Si dangling bond (backed by two Si and one O) with added F near the interface of Al-doped HfO2/SiO2 on Si(001), 0.5 Å into the Si from interface 4, the lower (001) face of Si against SiO2; HSE06 (remark: one site in one model; the site was built around H, so may be tight; a lower structure may be missing; not checked against measurements); detachment energy of fluorine as a free atom, with the charge state staying at 0 6.23 eV; E_b vs. free F atom (E_F = E_V of Si, positive if bound) 5.95 eV; binding energy relative to an isolated F atom with the Fermi level at Si midgap (positive = bound) 6.23 eV; BE relative to gas-phase atomic F (E_C − E_F = 0 in Si, positive = favorable binding) 6.23 eV